First-principles data

formula & space group & theory & ΔE$_f$ [eV per atom] \\
\hline
PtB (platinum monoboride) & P6$_3$/mmc & PET-OMAD-S (machine-learned potential) & 0.11 \\
ScBN$_2$ & P$\bar{6}$2m & rev-vdW-DF2 & -0.96 \\
ordered Hf$_{0.5}$Zr$_{0.5}$N & P4/mmm & PET-OMat-S (machine-learned potential) & -1.81 \\
TiNb$_2$N$_3$ & P$\bar{3}$m1 & optB88-vdW & -1.50 \\